Simulation summary

PBE0-D3(BJ) gives the gas-phase reaction Rh(hfac)(C2H4)2 → Rh(C2H4)2 + hfac (hfac: hexafluoroacetylacetonato) a Rh-O bond length to the leaving ligand in the reactant of 2.052 Å, a sum of Wiberg-Mayer bond orders to the leaving ligand of 0.64, a q_Bader(LG), reactant (LG = leaving group) of -0.69 e and a ΔE_elec for dissociation into unrelaxed fragments of 495 kJ/mol.